First-principles data

- UFe2Si2 [I4/mmm], biaxially strained by +2.25% in the (001) plane, cell otherwise fixed: TM magnetic moment 0.26 μB/atom
- MnSn4 [Fmmm]: WC magnetic moment 0.00 μB/atom